Computed values

According to HISS, a V_O–N pair near the Al₂O₃/In₀.₅Ga₀.₅As(110) heterointerface (0.3 Å into the amorphous Al2O3 from interface 1, the upper (110) face of In0.5Ga0.5As against Al2O3) (remark: one site in one model; includes a wider rearrangement of the stack; the carrier is trapped on other atoms nearby; not checked against measurements) has an E_bind of N (isolated-atom reference, positive = stable against loss of the atom), same charge +1 with and without the atom of 5.29 eV and a binding energy with respect to free atomic nitrogen (positive if favorable) for a Fermi level at the In₀.₅Ga₀.₅As valence band edge of 5.44 eV.